Crystal  Symmetry  System  Functional  Relative coherence contribution to the lattice thermal conductivity at room temperature (BTE, machine-learned potential) [%]  Proportion of heat-carrying phonon scattering due to 4-phonon interactions at room temperature (Peierls-Boltzmann equation, machine-learning force field) [%]  Cutoff MFP giving half of the total lattice thermal conductivity at room temperature by the BTE with a machine-learned force field [nm]
potassium barium arsenide K3Ba2As3  I-42m, No. 121  temperature: 300  Boltzmann equation in PET-MAD, on a structure that the potential relaxed and DFT didn't  20  16  13.9
potassium thulium sulfide KTmS2  R-3m, No. 166  temperature: 300  Boltzmann equation in PET-OMat, on a structure that the potential relaxed and DFT didn't  2  8  21.5
lanthanum copper selenide LaCuSe2  P21/c, No. 14  temperature: 300  Boltzmann equation in PET-MAD, on a structure that the potential relaxed and DFT didn't  13  9  24.9
barium lead phosphide Ba8PbP4  I-4, No. 82  temperature: 300  Boltzmann equation in PET-MAD, on a structure that the potential relaxed and DFT didn't  20  7  14.1